DFT results

| Compound | Symmetry | Theory | Theoretical band gap [eV] |
|---|---|---|---|
| NiMn(OH)2Cl2 | #156 | HSE06 | 3.63 |
| Cs2CrTe3O12 | #166 | HSE06 | 2.28 |
| C10H16MgO14 | #10 | HSE06 | 4.04 |
| 2H-BaNiO3 | P63/mmc | HSE06 | 3.24 |